Simulation summary

When B2PAs (space group I-42d) (-1.5% uniaxial strain along [110]) is calculated with DFT-PBEsol (remark: doubtful), the low-frequency dielectric constant is 9.8. When unstrained Li2O (Fm-3m) is measured, the static permittivity is 6 (at 7-15 GHz, before irradiation, microwave cavity perturbation). When Li2O (space group Fm-3m) (+6.75% shear strain between [001] and [110]) is calculated with DFT (LDA), the low-frequency dielectric constant is 7.0. When KRbAl2S4 (space group Pm) is calculated with DFT-PBEsol, the low-frequency dielectric constant is 9.3. We ran r²SCAN+D3(BJ)-ATM on KInC2O6 (space group R-3) and found that its low-frequency dielectric constant is 6.9.